DFT results

| Crystal | Space group | System | Functional | Remark | Result |
|---|---|---|---|---|---|
| beta-Ga$_2$O$_3$ | C2/m | C at the O position neighboring interstitial Li (C$_{\mathrm{O}}$–Li$_{\mathrm{i}}$), lowest-energy structure taken separately for each charge | DD-r2SCAN | not checked against measurements | lowest principal value of the elastic dipole (positive if it expands the crystal) (charge +1, Fermi level at the valence band top) -2.8 eV; middle principal value of the elastic dipole (positive if it expands the crystal) (charge +1, Fermi level at the valence band top) 14.8 eV; highest principal value of the elastic dipole (positive if it expands the crystal) (charge +1, Fermi level at the valence band top) 21.5 eV |
| hafnon (HfSiO$_4$) | - | B at the Si position (B$_{\mathrm{Si}}$), lowest-energy structure taken separately for each charge | DD-r2SCAN | not checked against measurements | lowest principal value of the elastic dipole (positive if it expands the crystal) (charge -1, Fermi level at the valence band top) -13.4 eV; middle principal value of the elastic dipole (positive if it expands the crystal) (charge -1, Fermi level at the valence band top) -8.5 eV; highest principal value of the elastic dipole (positive if it expands the crystal) (charge -1, Fermi level at the valence band top) -8.5 eV |
| diamond (C) | - | interstitial H (H$_{\mathrm{i}}$), at the lowest point of the migration energy curve | DFT (r2SCAN) | this method missed its lab check | lowest principal value of the elastic dipole (positive if it expands the crystal) (charge +1, Fermi level at the valence band top) 5.0 eV; middle principal value of the elastic dipole (positive if it expands the crystal) (charge +1, Fermi level at the valence band top) 5.2 eV; highest principal value of the elastic dipole (positive if it expands the crystal) (charge +1, Fermi level at the valence band top) 24.1 eV |
| zinc-blende GaP | F-43m | O at the P position neighboring Si at the Ga position (O$_{\mathrm{P}}$–Si$_{\mathrm{Ga}}$), lowest-energy structure taken separately for each charge | DD-r2SCAN | the pair may not be bound; not checked against measurements | lowest principal value of the elastic dipole (positive if it expands the crystal) (charge +2, Fermi level at the valence band top) -8.1 eV; middle principal value of the elastic dipole (positive if it expands the crystal) (charge +2, Fermi level at the valence band top) 1.4 eV; highest principal value of the elastic dipole (positive if it expands the crystal) (charge +2, Fermi level at the valence band top) 1.9 eV |
| bixbyite In2O3 | Ia-3 | Co on In's site, in its lowest form at each charge | DD-r2SCAN | the supercell may bias an open shell's anisotropy; not checked against measurements | lowest principal value of the elastic dipole (positive if it expands the crystal) (charge +1, Fermi level at the valence band top) -14.7 eV; middle principal value of the elastic dipole (positive if it expands the crystal) (charge +1, Fermi level at the valence band top) -14.7 eV; highest principal value of the elastic dipole (positive if it expands the crystal) (charge +1, Fermi level at the valence band top) -11.1 eV |
| β-Si3N4 | P63/m | Mn on Si's site, in its lowest form at each charge | DD-r2SCAN | the supercell may bias an open shell's anisotropy; not checked against measurements | lowest principal value of the elastic dipole (positive if it expands the crystal) (charge -1, Fermi level at the valence band top) 7.7 eV; middle principal value of the elastic dipole (positive if it expands the crystal) (charge -1, Fermi level at the valence band top) 15.2 eV; highest principal value of the elastic dipole (positive if it expands the crystal) (charge -1, Fermi level at the valence band top) 16.6 eV |
| wurtzite GaN | P63mc | interstitial Li, in the lowest form on its migration path | DFT (PBEsol) | not checked against measurements | lowest principal value of the elastic dipole (positive if it expands the crystal) (charge +1, Fermi level at the valence band top) 4.0 eV; middle principal value of the elastic dipole (positive if it expands the crystal) (charge +1, Fermi level at the valence band top) 7.5 eV; highest principal value of the elastic dipole (positive if it expands the crystal) (charge +1, Fermi level at the valence band top) 7.5 eV |
| 4H-SiC | P6$_3$mc | interstitial Cu (Cu$_{\mathrm{i}}$), at the lowest point of the migration energy curve | DFT (PBEsol) | a rival form or path lies close; not checked against measurements | lowest principal value of the elastic dipole (positive if it expands the crystal) (charge +1, Fermi level at the valence band top) 11.0 eV; middle principal value of the elastic dipole (positive if it expands the crystal) (charge +1, Fermi level at the valence band top) 15.7 eV; highest principal value of the elastic dipole (positive if it expands the crystal) (charge +1, Fermi level at the valence band top) 15.7 eV |
| CuAu-I ordered In$_{0.5}$Ga$_{0.5}$As | P-4m2 | Si at the In position neighboring interstitial H (Si$_{\mathrm{In}}$–H$_{\mathrm{i}}$), ordered phase of the alloy, minimum-energy defect configuration at each q | DD-r2SCAN | not checked against measurements | lowest principal value of the elastic dipole (positive if it expands the crystal) (charge 0) -5.1 eV; middle principal value of the elastic dipole (positive if it expands the crystal) (charge 0) -5.1 eV; highest principal value of the elastic dipole (positive if it expands the crystal) (charge 0) -4.3 eV |
| InGaZnO4 | P2/m | N on O's site next to a vacancy of O, with its cations ordered, in its lowest form at each charge | hybrid DFT (HSE06) | not checked against measurements | lowest principal value of the elastic dipole (positive if it expands the crystal) (charge -1, Fermi level at the valence band top) -6.3 eV; middle principal value of the elastic dipole (positive if it expands the crystal) (charge -1, Fermi level at the valence band top) -3.4 eV; highest principal value of the elastic dipole (positive if it expands the crystal) (charge -1, Fermi level at the valence band top) -2.1 eV |
| alpha-Al$_2$O$_3$ | - | interstitial K (K$_{\mathrm{i}}$), at the lowest point of the migration energy curve | DFT (PBEsol) | a rival form or path lies close; not checked against measurements | lowest principal value of the elastic dipole (positive if it expands the crystal) (charge +1, Fermi level at the valence band top) 29.9 eV; middle principal value of the elastic dipole (positive if it expands the crystal) (charge +1, Fermi level at the valence band top) 34.2 eV; highest principal value of the elastic dipole (positive if it expands the crystal) (charge +1, Fermi level at the valence band top) 46.6 eV |
| HfZrO4 | Pc | Si on Hf's site, an ordered alloy, in its lowest form at each charge | DD-r2SCAN | the supercell may bias an open shell's anisotropy; not checked against measurements | lowest principal value of the elastic dipole (positive if it expands the crystal) (charge -1, Fermi level at the valence band top) 3.0 eV; middle principal value of the elastic dipole (positive if it expands the crystal) (charge -1, Fermi level at the valence band top) 4.6 eV; highest principal value of the elastic dipole (positive if it expands the crystal) (charge -1, Fermi level at the valence band top) 7.2 eV |
| MnP-type NiSi | - | Sb at the Ni position (Sb$_{\mathrm{Ni}}$) | RPBE | not checked against measurements | lowest principal value of the elastic dipole (positive if it expands the crystal) 15.5 eV; middle principal value of the elastic dipole (positive if it expands the crystal) 19.7 eV; highest principal value of the elastic dipole (positive if it expands the crystal) 23.1 eV |
| diamond cubic Si | Fd-3m | C–vacancy pair (C$_{\mathrm{Si}}$–Va$_{\mathrm{Si}}$), lowest-energy structure taken separately for each charge | hybrid DFT (HSE06) | - | lowest principal value of the elastic dipole (positive if it expands the crystal) (charge +1, Fermi level at the valence band top) -21.8 eV; middle principal value of the elastic dipole (positive if it expands the crystal) (charge +1, Fermi level at the valence band top) -21.8 eV; highest principal value of the elastic dipole (positive if it expands the crystal) (charge +1, Fermi level at the valence band top) -0.2 eV |
| zinc-blende SiGe | F-43m | B on Ge's site next to interstitial H, an ordered alloy, in its lowest form at each charge | DD-r2SCAN | not checked against measurements | lowest principal value of the elastic dipole (positive if it expands the crystal) (charge 0) -7.3 eV; middle principal value of the elastic dipole (positive if it expands the crystal) (charge 0) -7.3 eV; highest principal value of the elastic dipole (positive if it expands the crystal) (charge 0) -1.0 eV |
| HfO2 | Pca21 | Al on Hf's site next to N on O's site, in its lowest form at each charge | DFT (r2SCAN) | the supercell may bias an open shell's anisotropy; not checked against measurements | lowest principal value of the elastic dipole (positive if it expands the crystal) (charge -1, Fermi level at the valence band top) -4.8 eV; middle principal value of the elastic dipole (positive if it expands the crystal) (charge -1, Fermi level at the valence band top) -2.9 eV; highest principal value of the elastic dipole (positive if it expands the crystal) (charge -1, Fermi level at the valence band top) 4.3 eV |
| cubic Sc$_2$O$_3$ | Ia-3 | Al at the Sc position (Al$_{\mathrm{Sc}}$), lowest-energy structure taken separately for each charge | hybrid DFT (HSE06) | not checked against measurements | lowest principal value of the elastic dipole (positive if it expands the crystal) (charge 0) -10.0 eV; middle principal value of the elastic dipole (positive if it expands the crystal) (charge 0) -10.0 eV; highest principal value of the elastic dipole (positive if it expands the crystal) (charge 0) -8.2 eV |
| anatase TiO$_2$ | - | Sc at the Ti position (Sc$_{\mathrm{Ti}}$), lowest-energy structure taken separately for each charge | DD-r2SCAN | not checked against measurements | lowest principal value of the elastic dipole (positive if it expands the crystal) (charge -1, Fermi level at the valence band top) 6.7 eV; middle principal value of the elastic dipole (positive if it expands the crystal) (charge -1, Fermi level at the valence band top) 10.5 eV; highest principal value of the elastic dipole (positive if it expands the crystal) (charge -1, Fermi level at the valence band top) 10.5 eV |
| alpha-quartz SiO2 | P3221 | B on Si's site next to a vacancy of O, in its lowest form at each charge | DFT (r2SCAN) | not checked against measurements | lowest principal value of the elastic dipole (positive if it expands the crystal) (charge +1, Fermi level at the valence band top) -6.8 eV; middle principal value of the elastic dipole (positive if it expands the crystal) (charge +1, Fermi level at the valence band top) -2.8 eV; highest principal value of the elastic dipole (positive if it expands the crystal) (charge +1, Fermi level at the valence band top) 3.7 eV |
| wurtzite AlN | P63mc | Zn on Al's site next to a vacancy of N, in its lowest form at each charge | hybrid DFT (HSE06) | not checked against measurements | lowest principal value of the elastic dipole (positive if it expands the crystal) (charge +2, Fermi level at the valence band top) 7.0 eV; middle principal value of the elastic dipole (positive if it expands the crystal) (charge +2, Fermi level at the valence band top) 9.4 eV; highest principal value of the elastic dipole (positive if it expands the crystal) (charge +2, Fermi level at the valence band top) 22.8 eV |
| hexagonal La$_2$O$_3$ | - | Hf at the La position (Hf$_{\mathrm{La}}$), lowest-energy structure taken separately for each charge | DFT (r2SCAN) | not checked against measurements | lowest principal value of the elastic dipole (positive if it expands the crystal) (charge +1, Fermi level at the valence band top) -7.4 eV; middle principal value of the elastic dipole (positive if it expands the crystal) (charge +1, Fermi level at the valence band top) -7.4 eV; highest principal value of the elastic dipole (positive if it expands the crystal) (charge +1, Fermi level at the valence band top) 2.6 eV |
| cubic Y$_2$O$_3$ | Ia-3 | F at the O position neighboring a vacant O site (F$_{\mathrm{O}}$–Va$_{\mathrm{O}}$), at the lowest point of the migration energy curve | hybrid DFT (HSE06) | a rival form or path lies close; not checked against measurements | lowest principal value of the elastic dipole (positive if it expands the crystal) (charge +1, Fermi level at the valence band top) 1.4 eV; middle principal value of the elastic dipole (positive if it expands the crystal) (charge +1, Fermi level at the valence band top) 3.2 eV; highest principal value of the elastic dipole (positive if it expands the crystal) (charge +1, Fermi level at the valence band top) 3.3 eV |
| monoclinic ZrO$_2$ | - | interstitial H (H$_{\mathrm{i}}$), lowest-energy structure taken separately for each charge | hybrid DFT (HSE06) | not checked against measurements | lowest principal value of the elastic dipole (positive if it expands the crystal) (charge -1, Fermi level at the valence band top) -2.4 eV; middle principal value of the elastic dipole (positive if it expands the crystal) (charge -1, Fermi level at the valence band top) 2.6 eV; highest principal value of the elastic dipole (positive if it expands the crystal) (charge -1, Fermi level at the valence band top) 8.3 eV |
| zinc-blende GaAs | F-43m | C at the As position neighboring a vacant As site (C$_{\mathrm{As}}$–Va$_{\mathrm{As}}$), lowest-energy structure taken separately for each charge | DD-r2SCAN | - | lowest principal value of the elastic dipole (positive if it expands the crystal) (charge 0) -24.2 eV; middle principal value of the elastic dipole (positive if it expands the crystal) (charge 0) -14.2 eV; highest principal value of the elastic dipole (positive if it expands the crystal) (charge 0) -10.2 eV |